DFT results

Formula, Case, Theory, Remark, "Core-level Cu 2p3/2 binding energy (from the Fermi level, calibrated to one measured line) [eV]", Core-level Cu 2p3/2 binding-energy shift (relative to the substrate's own line) [eV]
bare Cu(111) surface, "surface Cu atom (bonded to 9 Cu, and to Cl and Ta of the adsorbate; 0.1 Å above the adsorbate-free surface's top heavy atom) beside intact adsorbed TaCl5, coverage 1.14 per nm²", PBEsol ΔSCF on r2SCAN+rVV10 geometries, "its lab check passed, but had no case like this", 932.79, -0.02